DFT results

MgAg3Ga3 (R-3) by PET-OMat-S (machine-learned potential) (remark: without LO-TO splitting) -> highest Γ-point phonon frequency 256 1/cm
Hg5SeTe4 (I-4) by PBEsol (remark: without LO-TO splitting) -> highest Γ-point phonon frequency 158 1/cm
orthorhombic VNbO$_4$ (vanadium niobium oxide) (Pbcn, #60) by PBEsol (remark: without LO-TO splitting) -> highest Γ-point phonon frequency 737 1/cm
MgZnIn (P-6m2) by PET-OMat-S (machine-learned potential) (remark: without LO-TO splitting) -> highest Γ-point phonon frequency 170 1/cm
tetragonal FePt$_8$ intermetallic (I4/mmm, #139) by MACE-MPA-0 (machine-learned potential) (remark: without LO-TO splitting) -> highest Γ-point phonon frequency 187 1/cm
Zr5Fe4Co (P4/mmm) by EAM (force field) (remark: without LO-TO splitting) -> highest Γ-point phonon frequency 237 1/cm
tetragonal NiCu$_2$Si (nickel copper silicide) (I$\bar{4}$m2, #119) by PBEsol (remark: without LO-TO splitting) -> highest Γ-point phonon frequency 294 1/cm
monoclinic FeCo$_6$Ga$_3$ intermetallic (P2$_1$/m, #11) by SevenNet-l3i5 (machine-learned potential) (remark: without LO-TO splitting) -> highest Γ-point phonon frequency 280 1/cm
rhombohedral TaMoN (tantalum molybdenum nitride) (R3m, #160) by PBEsol (remark: without LO-TO splitting) -> highest Γ-point phonon frequency 630 1/cm
Sr2HfSnO6 (I4/m) by PBEsol (remark: without LO-TO splitting) -> highest Γ-point phonon frequency 794 1/cm
rhombohedral Co$_2$PdNi$_2$ intermetallic (R$\bar{3}$m, #166) by PET-OMat-S (machine-learned potential) (remark: without LO-TO splitting) -> highest Γ-point phonon frequency 271 1/cm
rhombohedral Sc$_2$BiS (scandium bismuth sulfide) (R$\bar{3}$m, #166) by PBEsol (remark: without LO-TO splitting) -> highest Γ-point phonon frequency 318 1/cm